Compound & Space group & Functional & Remark & Magnetic moment [μB per atom] & lab value \\
\hline
PaPt2In & P21/m & r²SCAN & - & 0.00 & - \\
SrPb2Bi2 & Cmcm & r²SCAN+rVV10 & - & 0.00 & - \\
Cs3W2Si2N8 & #122 & r²SCAN & the magnetic order is undecided & 0.00 & - \\
NaCaMgCo2Ge2 & #129 & r²SCAN+rVV10 & the magnetic order is undecided & 0.00 & - \\
La15RuO16Se4S8 & #25 & r²SCAN & - & 0.00 & - \\
SrCaLaCu2ZnSi3 & Ama2 & r²SCAN & - & 0.00 & - \\
CuScTe & #129 & r²SCAN+rVV10 & - & 0.00 & - \\
TiTa2CN2 & #186 & r²SCAN & - & 0.00 & - \\
LiIn2AlSb2Te2 & P-421m & r²SCAN+rVV10 & - & 0.00 & - \\
Ba2Sr6YbS9 & P-31m & r²SCANh & - & 0.00 & - \\
CuMg24Cd6GaS32 & P-43m & r²SCANh & - & 0.00 & - \\
InTaF8 & #65 & r²SCAN+rVV10 & - & 0.00 & - \\
Cu2HgSnSeS3 & Cm & r²SCAN+rVV10 & - & 0.00 & - \\
BaAg7FeV7F48 & #12 & r²SCANh & the magnetic order is undecided & 0.06 & - \\
CsTa6Te12 & #2 & r²SCAN+rVV10 & - & 0.00 & - \\
Co2FeSi & #63 & r²SCAN & - & 1.48 & Co2FeSi (Fm-3m): saturation moment per atom = 1.49 μB \\
CaHg2O2 & #15 & r²SCAN & - & 0.00 & - \\
Hf2BeGe3Se & #129 & r²SCAN & - & 0.00 & - \\
Ru4ZnGeSi3 & #63 & r²SCAN & - & 0.00 & - \\
Ga2AlP3 & #9 & r²SCAN & - & 0.00 & - \\
Sr3Ag2As3 & #71 & r²SCAN & - & 0.00 & - \\
ScAsO3 & #148 & r²SCAN & - & 0.00 & - \\
Zn2AuAlSe4 & #121 & r²SCAN & - & 0.00 & - \\
Zn2InSbN4 & #31 & r²SCAN+rVV10 & - & 0.00 & - \\